Calculated properties

| Crystal | Space group | Method | Result |
|---|---|---|---|
| Ti₂TaB | Cmcm | r2SCAN | ε′(633 nm) 3.2; dielectric loss factor ε″ at 633 nm wavelength 27 |
| BaMgPt₂Sn | I4̄m2 | r2SCAN | mean atomic volume 23.4 Å³ per atom |
| La₂Pd₂Se | R3̄m | r2SCAN+rVV10 | lanthanum 5d occupation number per atom 1.9; mean energy of the filled lanthanum 5d states measured from the Fermi level -2.85 eV; lanthanum 4f occupation number per atom 0.2; mean energy of the filled lanthanum 4f states measured from the Fermi level -2.54 eV; palladium 4d occupation number per atom 9.3; mean energy of the filled palladium 4d states measured from the Fermi level -3.19 eV |
| CsPrS2 | P63/mmc | r2SCAN+rVV10 | VB1–VB2 splitting 0.00 eV |
| Cs₂AgZn₂F₇ | I4/mmm | HSE06 | calculated electronic band gap 5.15 eV |
| TiRu₄Sn₃ | I4/mmm | r2SCAN | 11 component of the elastic stiffness tensor in Voigt notation 332 GPa; 12 component of the elastic stiffness tensor in Voigt notation 159 GPa; 13 component of the elastic stiffness tensor in Voigt notation 136 GPa; 33 component of the elastic stiffness tensor in Voigt notation 353 GPa; 44 component of the elastic stiffness tensor in Voigt notation 82.8 GPa; 66 component of the elastic stiffness tensor in Voigt notation 104 GPa |
| Hf₃NbGa₂ | Cmmm | r2SCAN | L* (CIELAB colour) 77; color coordinate a* 1; color parameter b* -1; C* value in CIELAB color space 2 |
| C₁₀H₁₂CdN₁₀O₁₂ | P1̄ | r2SCAN + SOC | Eg (r2SCAN+SOC) 3.69 eV |
| C₈H₁₀MnN₁₂ | P1̄ | r2SCAN+rVV10 | shear modulus G 7.9 GPa; modulus of elasticity 20.6 GPa; ν 0.30; mass density 1.77 g/cm³; bulk modulus 14.0 GPa; elastic anisotropy (universal index) 7.8 |
| UI₂Br₂ | C2/c | r2SCAN+rVV10 | mean Bader effective charge QB of U 2.09 e; mean Bader effective charge QB of I -0.45 e; mean Bader effective charge QB of Br -0.59 e |
| W₄Fe₃ | P6/mmm | r2SCAN | mean Bader effective charge QB of W 0.14 e; mean Bader effective charge QB of Fe -0.18 e |
| RbK₂ZnH₅ | I4/mcm | r2SCAN | rubidium 4p occupation number per atom 6.0; VBM-referenced center of mass of the occupied Rb 4p partial DOS -10.34 eV; potassium 3p occupation number per atom 6.0; VBM-referenced center of mass of the occupied K 3p partial DOS -13.30 eV; zinc 3d occupation number per atom 10; VBM-referenced center of mass of the occupied Zn 3d partial DOS -5.61 eV |
| KNpPuBr₆ | P3̄1c | r2SCAN+U | mean Bader effective charge QB of K 0.87 e; mean Bader effective charge QB of Np 1.96 e; mean Bader effective charge QB of Pu 1.56 e; mean Bader effective charge QB of Br -0.73 e |
| Ag₃BiSe₄ | C2/m | r2SCAN | mass density 7.57 g/cm³ |
| V₆InAl | Pm3̄ | r2SCAN | mean atomic volume 15.1 Å³ per atom |
| Sr6Sn2NSe | Fm-3m | r2SCAN+rVV10 | Sr-site Vzz -14.5 ×10²¹ V/m²; ηQ(Sr) 0.00; unsigned quadrupole coupling constant (QCC) of Sr 107 MHz; highest zero-field quadrupole resonance frequency of the Sr nuclei 17.8 MHz; Sn-site Vzz 0.00 ×10²¹ V/m²; N-site Vzz 0.00 ×10²¹ V/m² |